First-principles data

LAK on r2SCAN geometries predicts that a Ga atom (bonded to 4 O; 3.99 Å from the defect) at an O vacancy holding one H (charge +1; as H on metal; the missing O was bonded to 1 In and 2 Ga; nearest metals Ga at 1.6 Å, In at 2.5 Å, Ga at 2.8 Å, Ga at 2.8 Å and In at 3.2 Å) in amorphous InGaZnO_x (In/Ga/Zn molar ratio 2/3/1) (remark: such values missed their lab check; a learned potential made the glass; includes a lasting rearrangement of the glass) has a C_Q(⁷¹Ga) of 8.5 MHz.
PBE0-D3(BJ)/SMD//B3LYP-D4 gives HF2⁻-induced splitting of InCl2(H2O)-NHIn(OH)2(H2O) (InN model cluster) at its In–N bond under aqueous conditions (3 further explicit waters, etchant at 1 mol/L, a path on which the metal first binds the new group) (remark: this method missed its lab check; includes the metal's uptake of water; the metal may hold too few waters; forms with a further bridge, which can be much lower, were left out) a Gibbs energy change ΔG for forming the prereaction complex from the separated reactants at 25 °C of -23.6 kJ mol⁻¹, a ΔG_TS1 relative to the sum of the isolated reactants (In–F bond making, T = 25 °C) of -6.5 kJ mol⁻¹, a free energy at 25 °C of the intermediate with the bond unbroken and a new non-aqua ligand on the metal centre, relative to the isolated reactants of -36.8 kJ mol⁻¹, a free energy of the second transition state (In–N bond breaking and hydrogen transfer) with respect to the isolated reactants at 25 °C of 17.0 kJ mol⁻¹ and a ΔG_PC relative to isolated reactants (T = 25 °C) of -53.7 kJ mol⁻¹.
PBEsol on HSE06 geometries gives Sc on Ga's site next to a vacancy of N in wurtzite GaN in P63mc (charge -1, spin 1, about Cs symmetry, nucleus: Sc with 3 N at 2.11 to 2.13 Å, part of the defect and with the most spin) (remark: not checked against measurements; the ground state is unsure; the sign means little, as η is near 1) an e²qQ/h of ⁴⁵Sc of -9.10 MHz.
binary-encounter-Bethe (BEB) theory on Hartree-Fock orbitals with an ωB97M-V threshold predicts that gaseous InH2(OSiMe3) (name: dihydrido(trimethylsiloxo)indium) (remark: this method missed its lab check) has a maximum total electron ionization cross section σ_max of 18.1 Å².
r2SCAN with semicore states predicts that an In atom (bonded to 5 O at 2.09 to 2.19 Å) in amorphous indium-gallium oxide (1:2 In:Ga) (defect-free, quenched sample 8) (remark: such values missed their lab check, which had only other elements; a learned potential made the glass) has a ¹¹⁵In C_Q of 81 MHz.
HSE06 on r2SCAN+rVV10 geometries predicts that La-substituted Zn0.67Mg0.33O in the zinc blende structure, 12.5% of cation sites, charge-balanced by empty cation sites (6.25% of cation sites) (stress-free, one quasi-random Zn23Mg16La6O48 cell) (remark: not checked against measurements) has a VBM relative to wurtzite, aligned at the anions of -0.32 eV and a conduction band edge position relative to the wurtzite conduction band edge, aligned at the anions of -0.03 eV.
transition-state theory on rev-vdW-DF2//r2SCAN+rVV10 gives the reaction ZnEt2 → ZnEt* + Et* (dissociative adsorption) on bare InP(110) (1.47 nm² cell) (remark: r2SCAN+rVV10 missed its lab check on barriers) a log10(k/s⁻¹) from the adsorbed state at 100 °C of 8.5, a log10(k/s⁻¹) from the adsorbed state at 200 °C of 9.3, a log10(k/s⁻¹) from the adsorbed state at 300 °C of 9.8 and a log10(k/s⁻¹) from the adsorbed state at 400 °C of 10.1.
GGA-PBEsol gives perovskite (BaTiO3)_8 containing 1 Ba-site La and 1 Ti-site Sc (one quasi-random cell, stress-free, space group R3m, pseudocubic axes a ≤ b ≤ c, single domain at 0 K and fixed strain) (remark: the same calculation in r2SCAN+rVV10 missed its lab check; the cell is polar, so this may be a frozen ferroelectric's response) an effective k value along c over ±1 MV/cm of 65.2, a field-induced polarisation along c at 1 MV/cm, stiffer sense of 4.56 μC/cm², a stored energy density U for a 1 MV/cm field in the less polarizable sense of the c axis of 2.19 J/cm³, a polarization change ΔP from 0 to 1 MV/cm along the softer of the ±c directions of 6.81 μC/cm² and an ESD at 1 MV/cm (along c, softer polarity) of 3.80 J/cm³.
LAK on r2SCAN geometries predicts that a Ga atom (bonded to 4 O at 1.79 to 1.88 Å) (the higher in coupling of 2 such) in amorphous gallium-zinc oxide (5:1 Ga:Zn) (defect-free, quenched sample 8) (remark: such values missed their lab check; a learned potential made the glass) has a C_Q(⁷¹Ga) of -18.4 MHz.
PBEsol on HSE06 geometries predicts that Mo on Si's site in 3C-SiC in F-43m (3C polytype, charge +1, spin 1/2, about D2d symmetry, nucleus: Si with 4 C at 1.87 to 1.90 Å, 3.13 Å from the atom with the most spin, mean of 8 alike) has a net unpaired spin inside the atomic Voronoi polyhedron of 0.017 electrons.
LC-ωPBE-D3(BJ)/SMD//B3LYP-D4 gives the reaction in which HO2⁻ in water oxidizes the silicon–silicon bond of the Si model cluster SiH(SiH3)2-SiH3 (6 further explicit waters, etchant at 1 mol/L, multistep oxidation) (remark: this method missed its lab check) a Gibbs energy change ΔG for forming the prereaction complex from the separated reactants at 25 °C of 37.9 kJ mol⁻¹, a ΔG_TS1 relative to the sum of the isolated reactants (Si–O bond making, T = 25 °C) of 44.5 kJ mol⁻¹, a G(intermediate) − G(separated reactants) with the bond still intact at 25 °C of 35.3 kJ mol⁻¹, a ΔG_TS2 relative to the separated reactants, 2 Si-O bond formations with Si-Si and O-O scission, 25 °C of 94.8 kJ mol⁻¹ and a ΔG_PC relative to isolated reactants (T = 25 °C) of -468.8 kJ mol⁻¹.
LAK on r2SCAN geometries gives an O atom (bonded to 1 Ga and 3 Zn at 1.88 to 2.12 Å) in amorphous Ga-Zn oxide (Ga:Zn = 1:1) (defect-free, quenched sample 7) (remark: such values missed their lab check; a learned potential made the glass) a ¹⁷O C_Q of 1.54 MHz.
r2SCAN ΔSCF gives the nearest metal to an H on metal at an O vacancy holding two H (charge 0) in amorphous In-Ga oxide (In:Ga = 1:1) (remark: not checked against measurements; a learned potential made the glass; some sites include a lasting rearrangement of the glass) a mean Ga 2p core-level binding-energy shift over 9 Ga sites (relative to the Ga mean in the defect-free film) of -0.11 eV, a minimum Ga 2p core-level binding-energy shift over 9 Ga sites (relative to the Ga mean in the defect-free film) of -0.43 eV, a XPS binding-energy shift of Ga 2p from the gallium average in the defect-free film (highest value among 9 sites where the probed atom is Ga) of 0.23 eV, an intersite spread in the chemical shift of the Ga 2p photoelectron binding energy (1σ, restricted to the 9 sites where that atom is Ga) of 0.23 eV, a relative Ga 2p binding energy (Ga mean in the defect-free film set to zero), mean across the 6 sites with 3 O + 1 H coordination of 0.01 eV and a relative Ga 2p binding energy (Ga mean in the defect-free film set to zero), mean across the 3 sites with 4 O + 1 H coordination of -0.33 eV.
rev-vdW-DF2 on r2SCAN+rVV10 geometries predicts that one CO2 molecule on free-standing monolayer h-BN with a triangular 16-atom hole (ten B and six N) whose 12 rim atoms are replaced by O (the relaxed defect's two sides differ, and one is called the upper) (remark: r2SCAN+rVV10 missed its lab check on the few such cases measured) has an adsorption energy (in its physisorption well on the way in from above, negative if bound) of -0.239 eV.
DD-r2SCAN + one-dimensional multiphonon theory with HSE06 coupling predicts that a vacancy–calcium defect pair (V_O–Ca_Hf) in monoclinic HfO2 in P21/c (on the O site with 3 Hf neighbours at a mean 2.08 Å, net spin 1 μB at charge -1 and 0 μB at charge -2, in a metastable form at charge -2) (remark: such values missed their lab check badly, and real capture can be far faster) has an electron capture cross-section σ_n at 300 K via direct multiphonon emission, defect charge q = -1 before capture of 7.6e-18 cm².
optB88-vdW//rev-vdW-DF2 predicts that the reaction Ru(Me-amd)2(CO)2* → Ru(Me-amd)(CO)2* + Me-amd* on Ru(0001) precovered with 13.2 Al per nm² (1.59 nm² cell, Me-amd: N,N'-dimethylacetamidinate) (remark: the same calculation in rev-vdW-DF2 missed its lab check on clean surfaces' barriers; the surface itself rearranges; the search may have missed a lower arrangement of the layer; DFT didn't follow the whole path) has an energy of the activated complex relative to the reactant in the gas phase of -1.75 eV.